Task: estimate the r²SCAN+U result for In2GaVO6 (R3, No. 146).
Answer: 5s orbital population per In atom (occupied states) 0.5, indium 5s band centre (filled states only, valence band top at zero) -6.40 eV, 5p orbital population per In atom (occupied states) 0.7, indium 5p band centre (filled states only, valence band top at zero) -4.73 eV, 4s orbital population per Ga atom (occupied states) 0.5 and gallium 4s band centre (filled states only, valence band top at zero) -7.30 eV

Q: What does r²SCAN+U give for MgFeCrO4 (P4122, No. 91)?
A: The 3d orbital population per Fe atom (occupied states) is 5.6, the iron 3d band centre (filled states only, valence band top at zero) is -6.25 eV, the 3d orbital population per Cr atom (occupied states) is 4.1, the chromium 3d band centre (filled states only, valence band top at zero) is -2.24 eV, the 2p orbital population per O atom (occupied states) is 5.2 and the oxygen 2p band centre (filled states only, valence band top at zero) is -3.50 eV.